First-principles data

The (311) surface of SnGe25Si14 (P-4) was studied in r²SCAN (remark: may be polar), where its specific surface energy equals 1.33 J/m².
Within r²SCAN, intermetallic ScNi4In (F-43m, cubic) is found to have a G-modulus of 71 GPa and an E-modulus of 185 GPa.
Nb2Si3Te (P4mm, tetragonal) was studied in r²SCAN, where its bulk modulus B equals 141 GPa.
Within r²SCAN, ScCuSb (R3m) is found to have a magnetization M of 0.00 μB per atom.